{"formula": "Si–O bond scission in Si(CH3)(OH)2-OH, a molecular model of low-k organosilicate glass, via acidic hydrolysis with H3O⁺ in water", "case": "3 additional explicit water molecules, 1 M etchant, associative mechanism", "xc": "PBE0-D3(BJ)/SMD//B3LYP-D4", "remark": "this method missed its lab check; probably too high, as the hydronium must stay beside the bond", "Gibbs energy of the reactant complex relative to the separated reactants (25 °C) [kJ/mol]": 16.8, "Gibbs energy of the intermediate relative to the separated reactants (adduct, 25 °C) [kJ/mol]": 80.5, "Gibbs energy of the product complex relative to the separated reactants (25 °C) [kJ/mol]": 20.6}
{"formula": "water attack on Si(OH)2F-OH with Si–O bond rupture under aqueous conditions", "case": "neat H₂O, associative path, 3 added explicit H₂O", "xc": "PBE0-D3(BJ)/SMD//B3LYP-D4", "remark": "this method missed its lab check", "Gibbs energy of the reactant complex relative to the separated reactants (25 °C) [kJ/mol]": 1.4, "Gibbs energy of the first transition state relative to the separated reactants (Si-O forms, 25 °C) [kJ/mol]": 39.7, "Gibbs energy of the first intermediate relative to the separated reactants (adduct, 25 °C) [kJ/mol]": 35.9, "Gibbs energy of the second transition state relative to the separated reactants (2 H transfers, 25 °C) [kJ/mol]": 52.6, "Gibbs energy of the second intermediate relative to the separated reactants (adduct, 25 °C) [kJ/mol]": 42.2, "Gibbs energy of the third intermediate relative to the separated reactants (adduct, 25 °C) [kJ/mol]": 32.8}